First-principles data

With r²SCAN + a Boltzmann size-effect model, we obtain for Heusler Pd2ScAl (Fm-3m) ((110) top surface, current along [1-10], single crystal with fully diffuse surfaces) (remark: not checked against measurements; its bulk resistivity comes from a calculation that missed its lab check; the lattice has imaginary phonons at 295 K in one or more functionals) a square-wire resistivity at 295 K (5 nm wide) of 44.0 μΩ cm, a square-wire resistivity at 295 K (10 nm wide) of 31.9 μΩ cm and a square-wire resistivity at 295 K (20 nm wide) of 26.1 μΩ cm.
Calculations on L12 NbRh3 ((111) top surface, current along [10-1], single crystal with fully diffuse surfaces) with r²SCAN + a Boltzmann size-effect model (remark: not checked against measurements; its bulk resistivity comes from a calculation that missed its lab check) yield a square-wire resistivity at 295 K (5 nm wide) of 27.9 μΩ cm, a square-wire resistivity at 295 K (10 nm wide) of 18.3 μΩ cm and a square-wire resistivity at 295 K (20 nm wide) of 13.4 μΩ cm.
Calculations on YRh2Si2 (I4/mmm) ((111) top surface, current in that plane and perpendicular to [1-10], single crystal with fully diffuse surfaces) with r²SCAN + a Boltzmann size-effect model (remark: not checked against measurements; its bulk resistivity comes from a calculation that missed its lab check) yield a square-wire resistivity at 295 K (5 nm wide) of 31.7 μΩ cm, a square-wire resistivity at 295 K (10 nm wide) of 22.3 μΩ cm and a square-wire resistivity at 295 K (20 nm wide) of 17.5 μΩ cm.
With RPBE + a Boltzmann size-effect model, we obtain for the Sr-Ag compound SrAg5 (P6/mmm) (averaged over orientations, single crystal with fully diffuse surfaces) (remark: not checked against measurements; its bulk resistivity comes from a calculation that missed its lab check) a square-wire resistivity at 295 K (5 nm wide) of 36.9 μΩ cm, a square-wire resistivity at 295 K (10 nm wide) of 23.1 μΩ cm, a square-wire resistivity at 295 K (20 nm wide) of 16.0 μΩ cm and a square-wire resistivity at 295 K (50 nm wide) of 11.7 μΩ cm.
With r²SCAN+SOC + a Boltzmann size-effect model, we obtain for the Ag-Sc-Al compound Ag2ScAl (Fm-3m) (averaged over orientations, single crystal with fully diffuse surfaces) (remark: not checked against measurements; its bulk resistivity comes from a calculation that missed its lab check) a square-wire resistivity at 295 K (5 nm wide) of 46.8 μΩ cm, a square-wire resistivity at 295 K (10 nm wide) of 31.9 μΩ cm, a square-wire resistivity at 295 K (20 nm wide) of 24.5 μΩ cm and a square-wire resistivity at 295 K (50 nm wide) of 20.2 μΩ cm.
With r²SCAN + a Boltzmann size-effect model, we obtain for the Y-Pd compound YPd (Cmcm) ((010) top surface, current along [100], single crystal with fully diffuse surfaces) (remark: not checked against measurements; its bulk resistivity comes from a calculation that missed its lab check) a square-wire resistivity at 295 K (5 nm wide) of 29.2 μΩ cm, a square-wire resistivity at 295 K (10 nm wide) of 22.0 μΩ cm and a square-wire resistivity at 295 K (20 nm wide) of 18.5 μΩ cm.
Calculations on Cu (Fm-3m) ((110) top surface, current along [1-10], single crystal with fully diffuse surfaces) with r²SCAN + a Boltzmann size-effect model (remark: not checked against measurements) yield a square-wire resistivity at 295 K (5 nm wide) of 10.8 μΩ cm, a square-wire resistivity at 295 K (10 nm wide) of 6.51 μΩ cm and a square-wire resistivity at 295 K (20 nm wide) of 4.23 μΩ cm.
With r²SCAN+SOC + a Boltzmann size-effect model, we obtain for 4H hexagonal metallic silver (averaged over orientations, single crystal with fully diffuse surfaces) (remark: not checked against measurements) a square-wire resistivity at 295 K (5 nm wide) of 18.5 μΩ cm, a square-wire resistivity at 295 K (10 nm wide) of 10.3 μΩ cm, a square-wire resistivity at 295 K (20 nm wide) of 6.14 μΩ cm and a square-wire resistivity at 295 K (50 nm wide) of 3.57 μΩ cm.
Calculations on C16 copper dialuminide ((111) top surface, current along [10-1], single crystal with fully diffuse surfaces) with r²SCAN + a Boltzmann size-effect model (remark: not checked against measurements; its bulk resistivity comes from a calculation that missed its lab check) yield a square-wire resistivity at 295 K (5 nm wide) of 20.7 μΩ cm, a square-wire resistivity at 295 K (10 nm wide) of 12.9 μΩ cm and a square-wire resistivity at 295 K (20 nm wide) of 9.06 μΩ cm.
With r²SCAN+SOC + a Boltzmann size-effect model, we obtain for L12 Al3Lu (averaged over orientations, single crystal with fully diffuse surfaces) (remark: not checked against measurements; its bulk resistivity comes from a calculation that missed its lab check) a square-wire resistivity at 295 K (5 nm wide) of 32.7 μΩ cm, a square-wire resistivity at 295 K (10 nm wide) of 19.9 μΩ cm, a square-wire resistivity at 295 K (20 nm wide) of 13.3 μΩ cm and a square-wire resistivity at 295 K (50 nm wide) of 9.34 μΩ cm.
With RPBE + a Boltzmann size-effect model, we obtain for the Pt-Al compound Pt2Al3 (P-3m1) (averaged over orientations, single crystal with fully diffuse surfaces) (remark: not checked against measurements; its bulk resistivity comes from a calculation that missed its lab check) a square-wire resistivity at 295 K (5 nm wide) of 45.8 μΩ cm, a square-wire resistivity at 295 K (10 nm wide) of 26.7 μΩ cm, a square-wire resistivity at 295 K (20 nm wide) of 17.0 μΩ cm and a square-wire resistivity at 295 K (50 nm wide) of 11.0 μΩ cm.
Calculations on the Ca-Cu-In compound CaCu4In (F-43m) ((001) top surface, current along [110], single crystal with fully diffuse surfaces) with r²SCAN + a Boltzmann size-effect model (remark: not checked against measurements; its bulk resistivity comes from a calculation that missed its lab check) yield a square-wire resistivity at 295 K (5 nm wide) of 37.2 μΩ cm, a square-wire resistivity at 295 K (10 nm wide) of 25.6 μΩ cm and a square-wire resistivity at 295 K (20 nm wide) of 19.8 μΩ cm.